{"formula": "ZnZr2Si(010) slab", "sg": "#38", "case": "5.7 Å thick film", "xc": "LDA", "work function [eV]": 4.08}
{"formula": "Pb5S2Se3(001) slab", "sg": "#71", "case": "10.6 Å thick film", "xc": "GGA-PBEsol", "work function [eV]": 4.24}
{"formula": "Cu2Au3(110) slab", "sg": "#139", "case": "8.0 Å thick film", "xc": "GGA-PBEsol", "work function [eV]": 5.08}
{"formula": "La2Sb(101) slab", "sg": "#129", "case": "12.3 Å thick film", "xc": "GGA-PBEsol", "work function [eV]": 2.66}
{"formula": "Sc3TiIr4", "sg": "P4/mmm", "case": "(110) surface, 4.4 Å film", "xc": "BLYP", "work function [eV]": 3.25}
{"formula": "WTa10(001) slab", "sg": "#12", "case": "6.2 Å thick film", "xc": "r²SCAN", "work function [eV]": 3.78}
{"formula": "GaZr2(10-10) slab", "sg": "#194", "case": "8.3 Å thick film", "xc": "GGA-PBEsol", "work function [eV]": 3.87}
{"formula": "Sr2Au3Ga6", "sg": "P-62m", "case": "(10-10) surface, 6.8 Å film", "xc": "r²SCAN", "work function [eV]": 3.34}
{"formula": "Cu3VO6(100) slab", "sg": "#36", "case": "7.9 Å thick film", "xc": "LDA", "remark": "doubtful", "work function [eV]": 7.21}
{"formula": "Ti4GaC2As", "sg": "P-6m2", "case": "(11-20) surface, 4.6 Å film", "xc": "r²SCAN", "work function [eV]": 3.92}
{"formula": "ScSbSe3", "case": "Cd dopant on a Sb site in a sheet, 1 out of 4", "xc": "r²SCAN", "remark": "doubtful", "work function [eV]": 6.24}
{"formula": "Y3NiCu2Al3", "sg": "P-62m", "case": "(10-10) surface, 18.0 Å film", "xc": "GGA-PBEsol", "work function [eV]": 3.07}
{"formula": "InTiHf3(110) slab", "sg": "#63", "case": "8.1 Å thick film", "xc": "r²SCAN", "work function [eV]": 3.84}
{"formula": "PtNb4(001) slab", "sg": "#12", "case": "8.2 Å thick film", "xc": "r²SCAN", "work function [eV]": 3.70}
{"formula": "Pd3Se2", "sg": "R32", "case": "(0001) surface, 5.2 Å film", "xc": "optB88-vdW", "work function [eV]": 5.31}
{"formula": "ReUB4(010) slab", "sg": "#65", "case": "4.6 Å thick film", "xc": "GGA-PBEsol", "work function [eV]": 3.31}